Calculated properties

## Ag(001) on ZnF2(110) (rutile structure)
r2SCAN+rVV10 with HSE06 band edges results
electron injection barrier: 0.98 eV

## amorphous Mg$_{0.8}$Hf$_{0.2}$O$_{1.2}$/Si gate stack
DFT (r2SCAN) results
remark: a learned potential made the glass; this method failed its lab check
density of the insulating layer: 4.739 g/cm^3
ε$_∞$ of the gate dielectric: 3.189